Computed values

| Formula | Space group | Theory | Lightness (L*) | a* value | Yellowness (b*) | CIELAB chroma C* |
|---|---|---|---|---|---|---|
| CaAg2Al2 | P4/nmm | r²SCAN | 88 | -5 | 9 | 10 |
| holmium phosphide | Fm-3m | r²SCAN | 66 | 2 | 2 | 2 |
| ZrCuP | P-6m2 | r²SCAN | 76 | 1 | 0.00 | 1 |
| Ca4Ag2AuZn | R-3m | r²SCAN | 75 | 3 | 1 | 3 |
| Y3MgIr2PtZn2 | Amm2 | r²SCAN | 79 | 5 | 2 | 5 |
| BaSrNiRh | R3m | r2SCAN+rVV10 | 74 | -5 | 0.00 | 5 |
| TaNb3C2As2 | P3m1 | r²SCAN | 77 | 1 | 7 | 7 |
| Zr4BiAs2P | P-6m2 | r²SCAN | 77 | 1 | 7 | 7 |